{"formula": "In₂Ga₇Sn", "sg": "Cmmm", "xc": "r²SCAN", "number of 5s electrons per indium atom in filled states": 1.2, "DOS-weighted average of E − E_F over occupied In 5s states [eV]": -4.93, "number of 5p electrons per indium atom in filled states": 1.6, "DOS-weighted average of E − E_F over occupied In 5p states [eV]": -3.39, "number of 4s electrons per gallium atom in filled states": 1.2, "DOS-weighted average of E − E_F over occupied Ga 4s states [eV]": -5.65}